With rev-vdW-DF2, we obtain for the (10-13) surface plane of VSi2 (vanadium silicide) (space group P6_222, No. 180) (outer planes as cut: V2/Si/Si2/V at depths of 0.0/0.3/0.6/0.9 Å) (remark: not checked against measurements) a surface energy (at mid-range chemical potentials) of 2.91 J/m², a surface energy (Si-poor limit) of 2.83 J/m² and a surface energy (Si-rich limit) of 2.99 J/m².
Calculations on the intermetallic Mo3Al(210) surface (space group Pm-3n, No. 223) (outer planes as cut: Mo/AlMo4/Mo/Al at depths of 0.0/0.6/1.1/1.7 Å) with rev-vdW-DF2 (remark: not checked against measurements) yield a surface energy (at mid-range chemical potentials) of 3.23 J/m², a surface energy (Al-poor limit) of 3.19 J/m² and a surface energy (Al-rich limit) of 3.27 J/m².
Calculations on a substrate-free ultrathin film of anatase-type TiO2 (parent space group I41/amd, (101) orientation, 4 cation layers) (2×1 cell, with 2 NH3 taken up on each face per 39 Å² cell) with one-shot HSE06 on r2SCAN+rVV10 orbitals and geometries (remark: not checked against measurements) yield a surface energy (mean of both faces, relative to the crystal and free NH3 at 0 K) of -0.04 J/m² and an energy change from the bare film (per NH3 taken up, negative if favorable) of -0.741 eV.
With r2SCAN+rVV10, we obtain for a free-standing (101) film of 5 cation layers cut from non-polar orthorhombic (Pbcn) HfO2 (indexed on a 4.9 × 5.7 × 5.2 Å cell, bare) (remark: not checked against measurements) a surface energy (mean of both faces) of 2.00 J/m², an energy relative to the bulk monoclinic (P21/c) phase of 1140.9 meV per cation, an energy of the crystal that it was cut from relative to the bulk monoclinic (P21/c) phase of 120.4 meV per cation and a magnitude of the difference between its faces' vacuum levels of 0.00 eV.
Calculations on an unsupported (100) nanosheet comprising 6 cationic layers of antipolar Pbca-Hf0.5Zr0.5O2 (indexed on a 10.0 × 5.2 × 5.1 Å cell, Hf and Zr in alternate planes, bare) with PBEsol on r2SCAN+rVV10 geometries (remark: not checked against measurements) yield a surface energy (mean of both faces) of 1.83 J/m², an energy relative to the bulk monoclinic (P21/c) phase of 545.7 meV per cation, an energy of the crystal that it was cut from relative to the bulk monoclinic (P21/c) phase of 40.9 meV per cation and a magnitude of the difference between its faces' vacuum levels of 0.00 eV.
Calculations on the (331) surface plane of NiSi2 (nickel silicide) (fluorite structure, unreconstructed, terrace ending in a whole Si-Ni-Si layer, vicinal to (111), second lowest-energy edge termination in PBEsol at midway chemical potentials, whose least coordinated atom is Ni with 4 neighbours, with 1 fewer Si atom per period than the crystal and its terraces would have) with RPBE on rescaled PBEsol geometries (remark: not checked against measurements) yield a surface energy (chemical potentials midway between the pure elements' limits) of 1.07 J/m².
With r2SCAN+rVV10, we obtain for a free-standing (110) film of 10 cation layers cut from zinc blende (F-43m) AlN (indexed on a 4.4 × 4.4 × 4.4 Å cell, 2×2 cell, with 5 H2O taken up on each face per 54 Å² cell) (remark: this method missed its lab check) a surface energy (mean of both faces, relative to the crystal and free H2O at 0 K) of -1.62 J/m² and an energy change from the bare film (per H2O taken up, negative if favorable) of -2.935 eV.
With r2SCAN+rVV10, we obtain for a free-standing (-101) film of 5 cation layers cut from monoclinic (P21/c) ZrO2 (bare) (remark: not checked against measurements) a surface energy (mean of both faces) of 1.65 J/m², an energy relative to the bulk monoclinic (P21/c) phase of 730.0 meV per cation and a magnitude of the difference between its faces' vacuum levels of 0.00 eV.
Calculations on the (201) surface plane of NiSi (nickel silicide) (space group Pnma, No. 62) (outer planes as cut: Si/Si/Ni/Si at depths of 0.0/0.3/0.6/0.8 Å, axes: 5.2 × 3.4 × 5.6 Å) with rev-vdW-DF2 (remark: not checked against measurements) yield a surface energy (at mid-range chemical potentials) of 2.15 J/m², a surface energy (Si-poor limit) of 2.22 J/m² and a surface energy (Si-rich limit) of 2.08 J/m².
With one-shot HSE06 on r2SCAN+rVV10 orbitals and geometries, we obtain for a free-standing β-Ga2O3 (001) slab (C2/m phase) with 3 cation layers (indexed on a 12.2 × 3.0 × 5.8 Å cell, bare) (remark: not checked against measurements; it may have no barrier to the lower form; only metastable) a surface energy (mean of both faces) of 1.53 J/m² and an energy relative to the bulk β (C2/m) phase of 593.3 meV per cation.
With r2SCAN on r2SCAN+rVV10 geometries, we obtain for a free-standing wurtzite (P6_3mc) ZnO(11-20) slab with 11 cation layers (bare) (remark: not checked against measurements) a surface energy (mean of both faces) of 1.17 J/m², an energy relative to the bulk wurtzite (P63mc) phase of 192.4 meV per cation and a magnitude of the difference between its faces' vacuum levels of 0.00 eV.